Computed values

Task: estimate the r2SCAN+D3(BJ) result for trigonal As2 Mo9 Nb3 S6 Se16 (space group P321) (middle pair).
Answer: d_min(As–As) 4.721 Å